Computed values

We ran PBEsol on Ga$_{2}$Se$_{2}$Te in #109 (-1.5% biaxial strain in the (110) plane) and found that its strain energy E$_{s}$ is 1.842 meV/atom and its mean in-plane stress σ$_{∥}$ (positive = tensile) is -0.610 GPa.
We ran PET-OMat-S+D3(BJ) (machine-learned potential) on Sn$_{3}$Pt$_{2}$S$_{8}$Se$_{2}$ in #156 (-0.5% uniaxial strain along [11-20]) and found that its strain energy E$_{s}$ is 0.174 meV/atom and its uniaxial stress σ (positive in tension) is -0.577 GPa.
We ran r²SCAN on CaAgRhH$_{6}$ in #216 (-1.5% uniaxial strain along [001]) and found that its strain energy E$_{s}$ is 0.496 meV/atom and its uniaxial stress σ (positive in tension) is -1.109 GPa.
We ran optB88-vdW on ordered GaTe$_{0.5}$Se$_{0.5}$ in #160 (+1.5% biaxial strain in the (0001) plane) and found that its strain energy E$_{s}$ is 3.015 meV/atom and its mean in-plane stress σ$_{∥}$ (positive = tensile) is 1.144 GPa.
When ordered Zn$_{0.5}$Hg$_{0.5}$TiO$_{3}$ in #146 (+2.4% uniaxial strain along [0001], other dimensions held) is calculated with r²SCAN, the strain energy E$_{s}$ is 4.084 meV/atom and the uniaxial stress σ (positive in tension) is 4.732 GPa.
When LiLa2NbO6 in P21/c (+3% shear strain between [001] and [010]) is calculated with BEEF-vdW, the strain energy E$_{s}$ is 2.321 meV/atom and the shear stress is 1.863 GPa.
When In$_{2}$NP in #156 (+0.75% biaxial strain in the (0001) plane) is calculated with PBEsol, the strain energy E$_{s}$ is 0.968 meV/atom and the mean in-plane stress σ$_{∥}$ (positive = tensile) is 1.002 GPa.
We ran PBEsol on Mg3ZnO4 in Pm-3m (+2% biaxial strain in the (001) plane) and found that its strain energy E$_{s}$ is 6.518 meV/atom and its mean in-plane stress σ$_{∥}$ (positive = tensile) is 5.535 GPa.